Simulation summary

| Compound | Space group | Case | Method | Result |
|---|---|---|---|---|
| Fe3Pt5Si | P4/mmm | elements: metals | DFT-r2SCAN | lowest energy change on exchanging the positions of two dissimilar atoms 0.85 eV |
| N4Tc2Ti | Pnnm, orthorhombic | - | DFT-r2SCAN | density 6.82 g/cm3; decomposition energy (negative if stable) 139 meV atom⁻¹; cohesive energy per atom 5.71 eV per atom; total density of states (TDOS) at EF 0.51 per eV per atom |
| AlCsO8W2 | Cmcm, orthorhombic | - | DFT-r2SCAN | magnetic moment 0.00 μ_B/atom |
| CsCuHfS2Te | Cmcm, orthorhombic | - | r2SCAN+rVV10 | magnetic moment 0.00 μ_B/atom |
| Co3Pd | P4/nmm, tetragonal | - | DFT-r2SCAN | shear modulus 61 GPa; Young's modulus E 164 GPa |
| Ca3HMn4NaO23Si8 | P1, triclinic | - | r2SCAN+U | min(E_non-FM) − EFM -11 meV per magnetic atom |
| CdHf2O7Pd | Cmcm, orthorhombic | - | r2SCAN+rVV10 | V/N 11.5 Å^3/atom |
| FePd3Tl | Cmmm, orthorhombic | (010) surface plane, slab: large | DFT-r2SCAN | E_ads(H) from r2SCAN 0.27 eV; E_ads(O) from r2SCAN 2.06 eV; r2SCAN-calculated ΔΔE_ads(H − O) -1.79 eV |
| LuO4Ta | P2/c, monoclinic | interstitial Cu | r2SCAN, against HSE06's band edges | donor ionisation energy (EC − ED) 1.16 eV; acceptor charge transition level referenced to the VBM 4.60 eV |
| Ca11O41Sb12 | P3m1, trigonal | - | DFT-HSE06 | V/N 12.9 Å^3/atom |
| Y2BeO4 | Pnma | - | DFT-r2SCAN | shear modulus 64 GPa; Young's modulus E 163 GPa |
| MoS3Se3W2 | Cmc21, orthorhombic | - | r2SCAN+rVV10 | density 7.62 g/cm3; decomposition energy (negative if stable) 16 meV atom⁻¹; cohesive energy per atom 5.26 eV per atom |